DFT results

ZnInGaO4 (R3m), Sb on Ga's site, ordered model, neutral by HSE06 (remark: its small supercell probably lowers the symmetry) -> shortest Sb–O interatomic distance 2.06 Å, radial force constant of the shortest Sb–O pair 9.8 eV/Å², Sb–O distance to the 2nd nearest O atom 2.11 Å, bond-stretching force constant between antimony and its 2nd closest oxygen atom 6.1 eV/Å², d(Sb–O) for the 3rd nearest O atom 2.12 Å, Sb–O stretching force constant for the 3rd nearest O atom 4.1 eV/Å²
α-Ga2O3 (R-3c), Sb on Ga's site, charge +2 by GGA-PBEsol -> Sb–O interatomic distance (3 closest O neighbours) 1.96 Å, longitudinal force constant ΦL(Sb–O) for the 3 O atoms nearest to Sb 13.7 eV/Å², 4th to 6th shortest Sb–O interatomic distance 2.03 Å, k_stretch(Sb–O) for the 4th–6th nearest O 8.8 eV/Å²